Simulation summary

- third transition state in the aqueous cleavage of the Mo-N bond of MoO2(OH)-NHMoO2OH (a cluster model of the oxidised surface of a nitride of Mo) by H2O2 (keeping its O-O bond), 3 further explicit waters, etchant at 1 mol/L, a path on which the metal first binds the new group; at this point: Mo-N breaks: ωB97M-V/SMD//B3LYP-D4 Wiberg bond index of the Mo–N bond to the leaving group 0.05, intrinsic atomic orbital (IAO) charge on the Mo center 1.89 e, charge of the departing N atom in the intrinsic atomic orbital basis -0.93 e